Simulation summary

PW91 run on ordered InAuSb0.5AsP0.5 (space group Pmm2, No. 25) finished: density of states within about 0.2 eV of the Fermi level = 0.401 states/eV per atom
DFT (LDA) run on GaScO3 (space group P63/mmc, No. 194) finished: hole mass (harmonic mean over directions) = 1.046 m_e